DFT results

Compound & Space group & Functional & Result \\
\hline
Y$_{3}$Pt$_{4}$Ga$_{2}$ & C2/m & r²SCAN & small-sphere absorption in water over the 400–700 nm range 23 μm²/μm³; small-sphere absorption in water over the 700–1350 nm range 5.7 μm²/μm³ \\
YZr2Co3 & P4/mmm & r²SCAN & intraband plasma frequency 3.79 eV; √⟨v_F²⟩ 4.93 ×10⁵ m/s; ρ$_{0λ}$ product 17.9 ×10⁻¹⁶ Ω m²; minimum plasma frequency 2.86 eV; highest plasma frequency ω$_{p}$ in any direction 4.18 eV; ρ × λ (best axis) 15.0 ×10⁻¹⁶ Ω m² \\
Ti3NbAl2C2 & P3m1 & r²SCAN & main component V$_{zz}$ of the EFG tensor at Nb 3.33 ×10²¹ V/m²; asymmetry parameter of the electric field gradient at Nb 0.00; absolute value of the nuclear quadrupole coupling constant of niobium 25.8 MHz; highest nuclear quadrupole resonance frequency of niobium 4.30 MHz \\
Ag2CuBrCl2 & Cmc21 & r2SCAN+rVV10 & mean atoms-in-molecules (AIM) charge on Ag 0.53 e; mean atoms-in-molecules (AIM) charge on Cu 0.59 e; mean atoms-in-molecules (AIM) charge on Br -0.47 e; mean atoms-in-molecules (AIM) charge on Cl -0.59 e \\
Hf$_{2}$MnGe$_{2}$ & C2/m & r²SCAN & D(E$_{F}$) with spin-orbit interaction 0.34 per eV per atom \\
C$_{9}$H$_{10}$ClN$_{3}$O & P$\bar{1}$ & r2SCAN+rVV10 & main component V$_{zz}$ of the EFG tensor at O -11.9 ×10²¹ V/m²; asymmetry parameter of the electric field gradient at O 0.90; absolute value of the nuclear quadrupole coupling constant of oxygen 7.35 MHz; highest nuclear quadrupole resonance frequency of oxygen 1.98 MHz; main component V$_{zz}$ of the EFG tensor at Cl 33.6 ×10²¹ V/m²; asymmetry parameter of the electric field gradient at Cl 0.15 \\
Li$_{2}$BeCl$_{4}$ & Pnma & r²SCAN & bulk modulus B 26 GPa \\
LiSrTeBr & R-3m & r2SCAN+rVV10 & DOS effective mass m$_{d}$* of the conduction band 1.5 mₑ; effective DOS N$_{c}$ (T = 300 K) 4.5e+19 per cm³; energy offset of the second conduction band from the first 0.25 eV; m$_{h}$ 1.5 mₑ; valence band DOS mass 2.9 mₑ; effective valence band density of states (300 K) 1.3e+20 per cm³ \\